At the PBE0@PBE level, La1 Nb1 O6 Sr2 (Pmm2) (ε<sub>biax</sub> = +3% in the (001) plane) shows a calculated energy band gap of 4.61 eV.

According to MACE-MPA-0 (machine-learned potential), Co3 Pd1 (P-6m2) (remark: without LO-TO splitting) has a top zone-centre optical mode of 245 cm^-1.

According to PET-OMat-S+D3(BJ) (machine-learned potential), Br1 Mg2 P1 (R3m) has a G<sub>Hill</sub> of 10.74 GPa, a polycrystalline Young's modulus (Hill) of 28.99 GPa, an elastic stiffness constant C<sub>11</sub> of 68.10 GPa, an elastic stiffness constant C<sub>12</sub> of 43.19 GPa, an elastic stiffness constant C<sub>13</sub> of 13.29 GPa and an elastic stiffness constant C<sub>33</sub> of 39.57 GPa.

According to DFT (PBE), α-NaH<sub>2</sub>N has a calculated energy band gap of 2.00 eV.

At the PET-MAD-S 1.6 (machine-learned potential) level, ordered InP<sub>0.875</sub>As<sub>0.125</sub> (R3) shows an atomic volume of 24.0 Å³ per atom.

At the r2SCAN+D4 level, CdTe (cadmium(II) telluride) (P6<sub>3</sub>/mmc) shows a calculated energy band gap of 0.00 eV. As measured, CdTe (F-43m) has a band gap of 1.56 eV (0 K).

At the r2SCAN0 level, Y3TaO7 (Cmcm) shows a calculated energy band gap of 6.13 eV.

According to DFT (PBEsol), Hf1 N3 V1 Zr1 (Imm2) (+2% (001) biaxial strain, out-of-plane dimension fixed) has a nearest-neighbor distance averaged over all atoms of 2.196 Å, a minimum first-shell distance around N of 2.181 Å and a longest N–X distance (X = first-shell neighbor) of 2.287 Å.

According to r2SCAN meta-GGA, ZrNBr (zirconium nitride bromide) (Cmmm) (at p = 6 GPa) has an electronic density of states near the Fermi level (within about 0.2 eV) of 0.240 states/eV per atom.

At the PET-OMat-S+D3(BJ) (machine-learned potential) level, Ba2 O6 Ti1 Zr1 (P4/mmm) (ε<sub>biax</sub> = +2% in the (100) plane) shows an energy relative to the unstrained structure of 10.95 meV per atom and an average in-plane stress (tensile positive) of 6.111 GPa.

At the r2SCAN meta-GGA level, GeBiSbTe4 (C2/m) (-0.5% biaxial strain in the (010) plane) (remark: doubtful: the average over energy may be far from the value at the Fermi level itself, and can even change the other way) shows an electronic density of states near the Fermi level (within about 0.4 eV) of 0.416 states/eV per atom.

At the DFT (PBEsol) level, a freestanding sheet of CrGeTe<sub>3</sub> (chromium germanium tritelluride) (ε<sub>biax</sub> = -1.2% in plane) shows a net magnetization of 0.60 Bohr magnetons per atom.